Crystal, Symmetry, Case, Method, Remark, Result, observed
TaAg3S3Te, No. 160, -, BEEF-vdW, -, volume per atom 30.6 A^3/atom, -
VCu2S4, No. 111, -, SCAN+rVV10, -, electronic density of states near the Fermi level (within about 0.4 eV) 0.619 states/eV per atom, -
BeTe, Fm-3m, -, r2SCAN, -, E_f 0.12 eV per atom, -
ordered Si0.5Ge0.5, No. 187, -, GFN1-xTB (tight binding), -, lowest zone-center optical phonon frequency (negative if imaginary) 49.64 cm⁻¹, -
PtCa2O4, No. 65, -, PBEsol, -, incompressibility 104 GPa, -
GaAgNiSr, No. 160, -, HSE06, -, E_f -0.25 eV per atom, -
Al3InGd, No. 107, -, PBEsol, not the ground state, net magnetization 1.39 Bohr magnetons per atom, -
BeO (beryllia), No. 136, -, r2SCAN0, -, calculated Eg^dir 10.44 eV, "BeO (wurtzite, P63mc): band gap 10.5 eV (approximate value)"
BiIn4, No. 164, -0.8% axial strain in the [1-100] direction, r2SCAN, -, volume per atom 27.8 A^3/atom, -
ordered Sn0.5Ge0.5, No. 187, -1% axial strain in the [0001] direction, LDA, -, electronic density of states near the Fermi level (within about 0.2 eV) 0.050 states/eV per atom; strain energy per atom 1.030 meV/atom; applied uniaxial stress (σ > 0 for tension) -1.186 GPa, -
Mg2GeZnO4, Pmm2, -, SCAN0, -, calculated Eg^dir 4.292 eV, -
PtSrSi2, No. 166, -, PET-OMat-S (machine-learned potential), -, E_f -0.72 eV per atom, -
AuAg2Na3F6, No. 12, -, HISS+SOC, -, calculated Eg^dir 4.221 eV, -
Sn3S2Se4, No. 156, -, SevenNet-l3i5+D3(BJ) (machine-learned potential), -, E_f -0.42 eV per atom, -
MgCs2IBr3, No. 71, -, PBEsol, -, me* 0.37 m_0, -
FeSi-type ruthenium monosilicide, -, (001) plane strained biaxially by +1.5%, HSE06, -, density 8.222 g/cc; mean nearest-neighbor separation 2.370 Å; shortest Ru–X distance (X in the first shell) 2.370 Å; longest Ru bond length in the first coordination shell 2.894 Å; strain perpendicular to the (001) plane -1.456 %, "unstrained RuSi (cubic, T^4, P213): density 8.3 g/cm³"
CdMg3SeTe3, R3m, at 2 GPa, HSE06, -, volume per atom 30.9 A^3/atom, -
Cu2PbSrP2, No. 164, -, BEEF-vdW, -, electronic density of states near the Fermi level (within about 0.2 eV) 0.234 states/eV per atom, -
Tl2MgCaBrCl5, No. 1, -, PBEsol, doubtful, mh* (harmonic average over directions) 1.100 m_0, -
Zn3Hg3Se3STe2, No. 8, -, Stillinger-Weber (force field), -, GH 23.62 GPa; VRH-averaged elastic modulus E 62.81 GPa; max. Γ phonon freq. (computed cell) 408.3 cm⁻¹; enthalpy of mixing ΔH_mix from the Cm end members Hg3Zn3Se4Te2 and Hg3Zn3S4Te2 -2.712 meV/atom; isotropic Poisson ratio (VRH) 0.330; longitudinal sound velocity vl (polycrystalline) 3.682 km/s, -
Sn2V2CGe3, Pmm2, -, PBEsol+DMFT, -, long-time d-shell moment in the paramagnet (maximum over sites) 0.947 μ_B; largest unscreened (instantaneous) d-shell local moment 2.199 μ_B; ratio of the quasiparticle effective mass to the band mass 1.480, -
Ag3PSe4, P-43m, -, TPSS, -, E_f 0.01 eV per atom, -
Ba3Hf2O7, I4/mmm, +0.75% biaxial strain in the (100) plane, B3PW91, -, calculated Eg^dir 5.569 eV, -
YCaSeS, No. 160, -, optPBE-vdW, -, E_f -2.11 eV per atom, -
NaN3 (sodium azide), No. 12, -, PBEsol, -, mean electronic dielectric constant ε∞ 2.346; orientationally averaged refractive index in the long-wavelength limit 1.532, "NaN3 (R-3m): electronic permittivity 2.2, refractive index 1.38 (in the basal plane)"
spinel trisilicon tetranitride, -, +5.4% [001]/[110] shear strain, r2SCAN, -, mean nearest-neighbor separation 1.797 Å; shortest N–X distance (X in the first shell) 1.740 Å; longest N bond length in the first coordination shell 1.883 Å, -
LiLaCaS3, No. 12, using the CaYLiS3 cell parameters, r2SCAN+rVV10, -, calculated Eg^dir 1.895 eV, -
MgSiAsP, No. 24, -, DD-r2SCANH, -, calculated bandgap 2.04 eV, -
TaWMoAs3, R3, on the lattice of TaWMoP3, r2SCAN, without LO-TO splitting, maximum zone-center phonon frequency (no LO-TO splitting) 340 cm⁻¹, -
Cr5Ti, No. 12, -, r2SCAN+rVV10, -, volume per atom 11.9 A^3/atom, -
Sr3PdAs4, Immm, +2.4% biaxial strain in the (001) plane, MACE-MPA-0 (machine-learned potential), -, lowest zone-center optical phonon frequency (negative if imaginary) 59.01 cm⁻¹, -
HfYSbO6, No. 149, -, SevenNet-0+D3(BJ) (machine-learned potential), -, volume per atom 13.3 A^3/atom, -